Simulation summary

Within DFT-LDA, the (101) As1 Ba1 H1 Mg1 surface (P4/nmm) (11.9 Å thick) is found to have a surface energy σ of 0.80 J m⁻². Within DFT (PBEsol), the (100) Ni1 Rh1 Sb2 Sr1 surface (P4/nmm) (4.5 Å thick) is found to have a surface energy σ of 0.87 J m⁻². Within SevenNet-l3i5 (machine-learned potential), the (111) Sm1 Tl3 surface (Pm-3m) (5.5 Å thick) is found to have a surface energy σ of 0.38 J m⁻². the (10-10) Ba1 La2 Se3 surface (P-3m1) (11.3 Å thick) was studied in r²SCAN+rVV10, where its surface energy σ equals 1.27 J m⁻². the (110) Fe1 Rh2 Ti3 surface (P4/mmm) (4.1 Å thick) was studied in DFT-LDA (remark: doubtful: it includes the strain energy of another functional's geometry), where its surface energy σ equals 2.34 J m⁻². the (100) Mo1 Rh1 Zr6 surface (I4/mmm) (9.3 Å thick) was studied in DFT (PBEsol), where its surface energy σ equals 1.73 J m⁻². the (110) Co1 In1 Rh1 Sc1 surface (F-43m) (8.8 Å thick) was studied in HSE06 hybrid DFT (remark: doubtful: it includes the strain energy of another functional's geometry), where its surface energy σ equals 1.81 J m⁻². the (100) Ag1 K2 Se4 V1 surface (Fddd) (7.3 Å thick) was studied in r²SCAN+D3(BJ)-ATM (remark: doubtful: it includes the strain energy of another functional's geometry), where its surface energy σ equals 0.83 J m⁻². Within HISS, the (11-20) Bi1 Cl6 Li2 Rb1 surface (R-3) (9.9 Å thick) (remark: doubtful: it includes the strain energy of another functional's geometry) is found to have a surface energy σ of 0.16 J m⁻². Within MACE-MPA-0 (machine-learned potential), the (010) La2 Ni1 Sn4 surface (Amm2) (4.5 Å thick) is found to have a surface energy σ of 0.89 J m⁻². The (100) surface of Pb4SnTe5 (I4/mmm) (9.1 Å film) was studied in r2SCAN meta-GGA, where its surface energy σ equals 0.26 J m⁻². the (10-10) As1 Ga2 Ti6 surface (P-62m) (6.0 Å thick) was studied in DFT (PBEsol), where its surface energy σ equals 2.35 J m⁻².